crystal	symmetry	case	functional	remark	result
Fe4Pt3Ni7	P4/mmm	-	HSE06	doubtful: it relaxed to a cell whose proportions differ from the given one's by over 8%	enthalpy of formation -0.26 eV per atom
cubic perovskite KTaO3	-	S_O, 1 out of 24	HSE06	doubtful: it includes the strain energy of another functional's geometry	substitutional energy 4.58 eV
Fe4PtNi	-	(110) film, about 8 Å thick (on the ordered crystal's own axes)	PBEsol	-	length of lattice vector a 4.298 angstrom; lattice constant b 8.041 angstrom; mean nearest-neighbour distance 2.460 angstrom; out-of-plane distance between the outermost atoms 6.336 angstrom
ordered Sn0.125Ge0.125Si0.75	P3m1, #156	neutral Ge_Sn, simulation box of 32 atoms	HSE06	-	calculated largest spacing between adjacent energy levels near the Fermi level 0.638 eV; calculated occupied-unoccupied gap 0.638 eV
Ru6Al5P	Immm	(001) surface, 18.8 Å film	HSE12s	-	N(E) within ~0.2 eV of EF 0.396 states/eV per atom
CaIr2Sn2	P4/nmm, #129	neutral V_Ir (4-fold site), simulation box of 30 atoms	r²SCAN	-	average outward breathing displacement of the defect's nearest neighbours -0.207 angstrom; largest displacement of a host atom 0.213 angstrom
Mg9In4	I4/m, #87	neutral V_Mg (site 1 of 3), simulation box of 39 atoms	r²SCAN	-	N(E) within ~0.4 eV of EF 0.372 states/eV per atom
MnCoGa2	P4/mmm, #123	Ni_Co, 1 out of 8	r²SCAN	doubtful	N(E) within ~0.4 eV of EF 0.451 states/eV per atom; spin polarization near the Fermi level -12.96 %; net magnetic moment of the simulation cell (spin only) 20.44 μ_B; maximum local spin moment 3.378 μ_B
K5SrNa2Ag4As4	P1, #1	pair in the middle configuration	r²SCAN	-	calculated largest spacing between adjacent energy levels near the Fermi level 1.117 eV; calculated occupied-unoccupied gap 0.000 eV
Si2Ge	P43212	-	r²SCAN	-	single-crystal elastic constant C44 66.76 GPa; Poisson's ratio (Hill) 0.177; empirically estimated Vickers hardness 9.898 GPa; isotropic aggregate VP 6.684 km s⁻¹; speed of sound (shear waves, polycrystal) 4.188 km s⁻¹; Debye characteristic temperature from elastic data 513.9 K
ordered Mg0.5Zn0.5CN2	P2/m, #10	-	LDA	-	volume 10.3 Å^3/atom
In2GaAs2Sb	P-3m1, #164	-	r²SCAN	-	volume 23.3 Å^3/atom